Computed values

Q: What does HSE06 give for InPO4 (Cmcm) (on the lattice of BiPO4)?
A: The theoretical smallest direct gap is 3.028 eV.

Q: What does r2SCAN give for Hg2SnSiAs4 (I-4) (+2% biaxial strain in the (001) plane)?
A: The lowest optical phonon frequency at Γ (imaginary shown as negative) is 24.07 cm⁻¹.

Task: estimate the BEEF-vdW result for Ti2HgBr4 (C2/m).
Answer: formation energy -1.08 eV/atom

Task: estimate the r2SCAN+D3(BJ)+SOC result for BaSrS2O8 (R-3) (at 15 GPa).
Answer: mean atomic volume 11.9 Å³/atom

Q: What does r2SCAN give for MgTiRhIn (F-43m) (same cell size and shape as MgTiRhAl)?
A: The average nearest-neighbour interatomic distance is 2.696 angstrom and the average of the 8 shortest interatomic distances from the In site is 2.696 angstrom.

Q: What does LDA (VWN) give for Th2NAsO (P3m1) (under biaxial strain of +1% in the (0001) plane)?
A: The theoretical energy band gap is 0.86 eV.

Task: estimate the HSE06 result for ScZrNi4Ga2 (P-6m2) (on the lattice of LaZrNi4Ga2).
Answer: mean density of states in a window of roughly ±0.2 eV centred on EF 0.566 states/eV per atom

Q: What does r2SCAN+rVV10 give for TiWSSe3 (P3m1)?
A: The mean density of states in a window of roughly ±0.2 eV centred on EF is 0.314 states/eV per atom.

Q: What does PBEsol give for BaLi3 (Pmmm)?
A: The mean atomic volume is 29.8 Å³/atom.

Task: estimate the PBEsol result for ZnGa2SnAs4 (I-42m).
Answer: mean atomic volume 23.8 Å³/atom

Task: estimate the PET-MAD-S 1.6 (machine-learned potential) result for AlB4N5 (I-4m2) (uniaxial [110] strain of +1%).
Answer: energy difference ΔE with respect to the unstrained lattice 1.109 meV/atom and uniaxial stress σ (positive in tension) 5.240 GPa

Q: What does r2SCAN give for TiNbCo6 (P4/mmm) (remark: doubtful)?
A: The mean atomic volume is 12.0 Å³/atom.

Q: What does SevenNet-l3i5 (machine-learned potential) give for Ge2Sn4Se5Te (P3m1) (under biaxial strain of -1% in the (11-20) plane)?
A: The mean atomic volume is 27.3 Å³/atom.

Q: What does HSE03 give for HfPdCuIn (F-43m) (under biaxial strain of +4.5% in the (110) plane)?
A: The lowest optical phonon frequency at Γ (imaginary shown as negative) is 69.80 cm⁻¹.

Task: estimate the optB88-vdW result for HfTiMoCo (P4mm).
Answer: magnetization M 0.04 μ_B/atom

Task: estimate the PBEsol result for Na2YInO4 (P2/m).
Answer: lowest optical phonon frequency at Γ (imaginary shown as negative) 106.1 cm⁻¹, mean electronic dielectric constant ε∞ 3.836 and orientationally averaged refractive index in the long-wavelength limit 1.958

Q: What does GW (G0W0 from HSE06) give for K2SrMgP2 (P-4m2) (on the lattice of K2CaMgP2)?
A: The theoretical energy band gap is 2.44 eV.

Q: What does HSE06 give for RhPt3Zn4 (P4/mmm) ([100]–[001] shear strain: +1.5%)?
A: The mean density of states in a window of roughly ±0.2 eV centred on EF is 0.135 states/eV per atom, the energy difference ΔE with respect to the unstrained lattice is 1.109 meV/atom and the shear stress is 1.666 GPa.

Q: What does r2SCAN give for MgY2Al (Immm)?
A: The mean atomic volume is 25.0 Å³/atom.

Task: estimate the WC result for YHOSe (P21/m) (-4.5% biaxial strain in the (001) plane).
Answer: theoretical smallest direct gap 2.264 eV

Task: estimate the r2SCAN+D3(BJ) result for ZrTi2S3Se3 (P3m1).
Answer: lowest optical phonon frequency at Γ (imaginary shown as negative) 25.19 cm⁻¹

Task: estimate the AM05 result for K2AcLaTe4 (P2/m) (remark: doubtful: it includes the strain energy of another functional's geometry).
Answer: formation energy -1.44 eV/atom

Task: estimate the HSE06 result for LaInS2 (Pmma) (remark: without LO-TO splitting).
Answer: highest optical phonon frequency at Γ 221 cm⁻¹

Task: estimate the r2SCAN result for Au2Te2Se (C2/m).
Answer: K0 83 GPa